DFT results

With DFT (r2SCAN), we obtain for Cd4ZrSc3Bi4 (I-42m) a theoretical density of 7.991 g/cm^3, an average nearest-neighbor distance of 3.022 Å, a unit cell dimension a of 6.700 Å, a unit cell dimension c of 14.00 Å, a mean interatomic distance between scandium and its 12 nearest neighbouring atoms of 3.184 Å and a mean interatomic distance between zirconium and its 12 nearest neighbouring atoms of 3.191 Å.

Calculations on the (010) surface of Ag1 Cu5 (Amm2, #38) (thickness t = 6.6 Å) with r2SCAN+D3(BJ) yield a computed band gap of 0.00 eV.

With DFT (PBEsol), we obtain for Bi substituting for Po in Cd2SPo (I-42d) (1 in 8) a total spin moment per cell of 0.986 μB and a largest local spin magnetic moment μ_spin of 0.233 μB.

Calculations on Au1 Cu1 Se3 Te1 (P2_1/m, #11) with DFT (r2SCAN) yield a unit cell dimension a of 4.753 Å, a unit-cell edge length b of 7.524 Å and a unit cell dimension c of 8.284 Å.

With DFT (PBEsol), we obtain for Cu2 Ge1 S2 Se2 Zn1 (Pmn2_1, #31) an E_form of -0.42 eV/atom.

With DFT (r2SCAN), we obtain for P substituting for Te in CuAlSeTe (Cc) (1 in 10) a computed largest spacing between adjacent energy levels near the Fermi level of 1.603 eV and a computed gap between the highest occupied and lowest unoccupied levels of 0.000 eV.

Calculations on the (100) surface of As1 Ca1 F1 Rh1 (P4/nmm, #129) (thickness t = 10.0 Å) with DFT (PBEsol) yield an electron work function of 3.75 eV.

With hybrid DFT (HSE06), we obtain for Cu1 Ir2 O6 (P4_2/mnm, #136) a N(E) within ~0.4 eV of EF of 0.360 states/eV per atom.